1. InGa2Al3P6 (P31m): PBE enthalpy of formation -0.48 eV per atom
2. WMoSi4 (No. 67): rev-vdW-DF2 (remark: doubtful: it includes the strain energy of another functional's geometry) enthalpy of formation -0.32 eV per atom
3. CdZn3S2Se2 (No. 156): MACE-MPA-0+D3(BJ) (machine-learned potential) enthalpy of formation -0.70 eV per atom
4. GeSiO4 (No. 5): PBE enthalpy of formation -2.08 eV per atom
5. IrPtNi2Si4 (No. 6): LDA (remark: doubtful: it includes the strain energy of another functional's geometry) enthalpy of formation -0.67 eV per atom
6. Pd2TeSe3 (No. 4): PET-OMat-S (machine-learned potential) enthalpy of formation -0.27 eV per atom
7. Al4In2As5P (No. 8): PBEsol (remark: doubtful: it includes the strain energy of another functional's geometry) enthalpy of formation -0.36 eV per atom
8. TiSnS2Se2 (No. 6), two-dimensional crystal, 1-layer: r²SCAN+D3(BJ)-ATM enthalpy of formation -0.85 eV per atom